Calculated properties

| Crystal | System | Method | Remark | Segregation energy of the defect from the NiAl lattice interior (negative = trapped at the boundary) [eV] |
|---|---|---|---|---|
| interstitial B transport along the Σ5 (210)[001] symmetric tilt grain boundary of CsCl-prototype NiAl | - | RPBE | not checked against measurements | -2.82 |
| diffusion of the Ni self-interstitial along the coincidence interface of NiAl(110) with Ta-terminated WC-type TaN(0001) | 13:20 surface unit cells, twist angle 16.1°, in-plane strain in TaN of 1.5% and -0.6% | DFT-PBEsol | the same calculation in r2SCAN missed its lab check; an idealized interface | -2.72 |
| diffusion of the interstitial O along the coincidence interface of NiAl(110) with two sheets of graphene | cell matching 9:20, misorientation 30°, strain on graphene 0.8%/-1.2% | RPBE+D4 | the same calculation in r2SCAN missed its lab check; an idealized interface | -2.65 |
| diffusion of the pair of substitutional Cl and a vacancy on Ni sites along the coincidence interface of NiAl(110) with Si-terminated 3C-SiC(111) | 10:14 surface unit cells, twist angle 10.9°, in-plane strain in SiC of 1.4% and -0.6% | DFT-PBEsol | the same calculation in r2SCAN missed its lab check; an idealized interface | -2.37 |